DFT results

zinc-blende GaAs in F-43m, Au on Ga's site, charge 0, spin 1, about C3v symmetry, nucleus: As with 4 Ga at 2.45 to 2.47 Å, 6.19 Å from the atom with the most spin, mean of 6 alike by DD-PBE0 on HSE06 geometries (remark: the ground state is unsure; sensitive to the k-mesh; the isotropic part lacks core polarization) → ⁷⁵As isotropic hyperfine coupling constant a$_{iso}$ 9.33 MHz, axial component T of the As-75 hyperfine tensor (A∥ = a$_{iso}$ + 2T) 8.20 MHz